DFT results

## Th2S2SeH2 (R-3m)
TASK results
electron effective mass m*: 0.92 m₀

## Cd5ZnS4Se2 (P1), Cl substituting for S (site 1 of 4), 1 in 8
HSE06 results
substitution energy: 1.02 eV

## SnPd2 (P-62m, hexagonal)
r2SCAN results
formation energy: -0.53 eV per atom

## Cd2HgTe3 (Cmc21), (110) surface, 13.8 Å film
HSE12s results
ionization energy: 5.75 eV

## NiLiF3 (R-3, rhombohedral), neutral antisite nickel on the lithium sublattice, 40-atom supercell
r2SCAN results
remark: doubtful: the moment doesn't fit the electron count, so bands are partly filled on this k-mesh
calculated widest DOS gap near the Fermi level EF: 2.606 eV
calculated energy gap between occupied and unoccupied states: 0.000 eV

## In2S3 (R-3c), (10-10) surface, 5.7 Å film
sX-LDA results
remark: doubtful: it includes the strain energy of another functional's geometry
surface energy σ: 0.46 J/m2

## Na2Sb2SeS3 (Pm)
HSE06 results
volume per atom: 24.1 Å3/atom

## Al2NiSc (Cmcm, orthorhombic), (001) surface plane, 16.6 Å slab
LDA results
E_vac − EF: 4.16 eV